{"formula": "InGaZnO4", "sg": "P2/m", "case": "Li on Zn's site next to interstitial F, with its cations ordered, net spin 2 μB at charge 0 and 1 μB at charge -1", "xc": "HSE06", "remark": "the same atoms are lower as another defect; such values missed their lab check", "accepting-mode phonon energy ħΩ for charge state 0, along the 0/-1 configuration coordinate [meV]": 25, "Franck–Condon shift dFC in charge state -1, from the geometry of charge state 0 [eV]": 1.38, "electron–phonon coupling strength (Huang–Rhys factor) in charge state -1, from the geometry of charge state 0": 42, "accepting-mode phonon energy ħΩ for charge state -1, along the 0/-1 configuration coordinate [meV]": 30}